NaCuI6 in P-1; PET-OMAD-S (machine-learned potential); bulk modulus B_0: 8 GPa
titanium niobium carbide TiNb4C4 in I4/m, tetragonal, +2% uniaxial strain along [110], other dimensions held; TPSS; near-Fermi-level density of states (DOS, window half-width ≈ 0.2 eV): 0.480 states/eV per atom
hexagonal tungsten carbide, +1.5% biaxial strain in the (11-20) plane, other dimensions held; MS-PBEl; near-Fermi-level density of states (DOS, window half-width ≈ 0.2 eV): 0.138 states/eV per atom; E_strained − E_unstrained: 14.27 meV/atom; mean in-plane stress (negative in compression): 14.44 GPa
strontium palladium bromide SrPdBr6 in R-3, rhombohedral, +1% uniaxial strain along [1-100]; PET-OMAD-S (machine-learned potential); cell volume per atom: 29.4 A^3/atom